Simulation summary

Formula	System	Theory	Remark	Result
amorphous 4:2:3 indium-gallium-zinc oxide	In atom (bonded to 4 O; to 5 O without the defect; 3.24 Å from the defect) at an O vacancy holding two H (charge +2; as one H on metal and a hydroxyl; the missing O was bonded to 1 In, 1 Ga and 2 Zn; nearest metals Ga at 1.8 Å, Zn at 2.1 Å, In at 2.5 Å, Zn at 2.9 Å and Zn at 3.5 Å)	HSE06 on r²SCAN geometries	such values missed their lab check, which had only other elements; a learned potential made the glass	¹¹⁵In quadrupolar coupling constant C_Q 270 MHz
amorphous InGaZnO4 of low density (4.75 g/cm³)	In atom (bonded to 5 O; 3.38 Å from the defect) at an O vacancy (charge 0; the missing O was bonded to 2 In and 1 Ga; nearest metals In at 1.5 Å, Ga at 1.9 Å, Zn at 3.0 Å, In at 3.1 Å and Ga at 3.4 Å)	HSE06 on r²SCAN geometries	such values missed their lab check, which had only other elements; a learned potential made the glass; includes a lasting rearrangement of the glass	¹¹⁵In quadrupolar coupling constant C_Q -98 MHz
amorphous 4:1:1 indium-gallium-zinc oxide	In atom (bonded to 6 O; 2.97 Å from the defect) at interstitial H (charge -1; as H on metal; nearest metals In at 1.9 Å, In at 2.0 Å, Ga at 2.8 Å, In at 3.0 Å and In at 3.1 Å)	r2SCAN	such values missed their lab check, which had only other elements; a learned potential made the glass; usually not the lowest form at this charge	¹¹⁵In quadrupolar coupling constant C_Q -176 MHz; quadrupole asymmetry parameter η 0.07
In₂O₃ in the amorphous state	In atom (bonded to 6 O at 2.11 to 2.31 Å), undefected host, quenched structure no. 4	LAK on r²SCAN geometries	such values missed their lab check, which had only other elements; a learned potential made the glass	¹¹⁵In quadrupolar coupling constant C_Q 141 MHz
amorphous 2:2:1 indium-gallium-zinc oxide	In atom (neighbours O at 2.02, 2.06, 2.15, 2.22 and 2.53 Å; nearest metal Ga at 2.98 Å; 3.55 Å from the defect) at interstitial H (charge +1; as a hydroxyl; nearest metals Ga at 2.3 Å, Ga at 2.5 Å, Zn at 2.6 Å, In at 2.7 Å and Zn at 3.2 Å)	r2SCAN	such values missed their lab check, which had only other elements; a learned potential made the glass; the sign means little, as η is near 1	¹¹⁵In quadrupolar coupling constant C_Q -373 MHz; quadrupole asymmetry parameter η 0.89
amorphous 2:1:1 indium-gallium-zinc oxide	In atom (bonded to 6 O; 3.37 Å from the defect) at an O vacancy holding two H (charge 0; as two H on metals; the missing O was bonded to 2 In and 2 Zn; nearest metals Zn at 2.0 Å, In at 2.1 Å, In at 2.2 Å, Zn at 2.5 Å and Zn at 3.4 Å)	r2SCAN	such values missed their lab check, which had only other elements; a learned potential made the glass	¹¹⁵In quadrupolar coupling constant C_Q 194 MHz; quadrupole asymmetry parameter η 0.81
amorphous 3:1:2 indium-gallium-zinc oxide	In atom (bonded to 6 O; 3.87 Å from the defect) at interstitial H (charge +1; as a hydroxyl; nearest metals Zn at 2.3 Å, Ga at 2.4 Å, Zn at 2.7 Å, In at 2.8 Å and Ga at 2.9 Å)	LAK on r²SCAN geometries	such values missed their lab check, which had only other elements; a learned potential made the glass	¹¹⁵In quadrupolar coupling constant C_Q -224 MHz
amorphous In-Ga-Zn oxide (In:Ga:Zn = 10:1:1)	In atom (bonded to 6 O; 2.65 Å from the defect) at interstitial H (charge -1; as a hydroxyl; nearest metals In at 2.4 Å, In at 2.5 Å, In at 2.6 Å, In at 2.9 Å and In at 3.1 Å)	r2SCAN	such values missed their lab check, which had only other elements; a learned potential made the glass; it may ionize in a larger cell; metals trap two of the electrons, and in HSE06 such forms are almost never as stable as charge +1	¹¹⁵In quadrupolar coupling constant C_Q 176 MHz; quadrupole asymmetry parameter η 0.72
amorphous 2:1:2 indium-gallium-zinc oxide	In atom (bonded to 6 O; to 5 O without the defect; 4.00 Å from the defect) at interstitial H (charge -1; as H on metal; nearest metals Zn at 1.6 Å, Ga at 1.8 Å, In at 3.0 Å, Zn at 3.5 Å and In at 3.5 Å)	LAK on r²SCAN geometries	such values missed their lab check, which had only other elements; a learned potential made the glass; usually not the lowest form at this charge; includes a lasting rearrangement of the glass; the sign means little, as η is near 1	¹¹⁵In quadrupolar coupling constant C_Q 237 MHz
amorphous 5:1:3 indium-gallium-zinc oxide	In atom (bonded to 6 O at 2.08 to 2.40 Å), undefected host, quenched structure no. 3	LAK on r²SCAN geometries	such values missed their lab check, which had only other elements; a learned potential made the glass	¹¹⁵In quadrupolar coupling constant C_Q -272 MHz